First-principles data

At the r2SCAN+SOC level, a (110)-oriented HfPdZn4 surface (space group P4/mmm, No. 123) (10.6 Å slab) shows a work function of 4.33 eV. At the DFT (PBEsol) level, a (110)-oriented Al2MgPdPt2Zr3 surface (space group Amm2, No. 38) (5.2 Å slab) shows a surface energy σ of 1.92 J/m^2. At the r2SCAN+SOC level, C2InSiTi4 (space group P-6m2, No. 187) shows a density of states N(E) averaged over approximately E_F ± 0.4 eV of 0.376 states/eV per atom. At the DFT (LDA) level, a (100)-oriented CaCo2PSi surface (space group I4mm, No. 107) (5.7 Å slab) shows a density of states N(E) averaged over approximately E_F ± 0.2 eV of 0.652 states/eV per atom.